Computed values

compound  system  theory  remark  bulk in-plane stress parallel to the 5.05 Å cell axis at the film's strain (negative if compressive) [GPa]  in-plane stress perpendicular to the 5.05 Å cell edge in the bulk crystal at the same strain (tensile positive) [GPa]  magnitude of σ$_{xy}$ in the identically strained bulk (x along the 5.05 Å cell edge, y in-plane) [GPa]  diagonal component of the surface stress tensor along the 5.05 Å cell edge (tension positive) [N/m]  surface stress in the in-plane direction orthogonal to the 5.05 Å edge of the surface cell (positive values tensile) [N/m]  absolute value of the shear surface stress τ$_{xy}$ with x parallel to the 5.05 Å lattice vector [N/m]
freestanding ZrO$_{2}$ membrane with (001) faces and 6 cation layers, derived from the monoclinic P21/c polymorph  under -1.5% biaxial strain, clean surfaces  r2SCAN+rVV10  not checked against measurements  -6.18  -6.64  0.00  3.27  5.91  5.25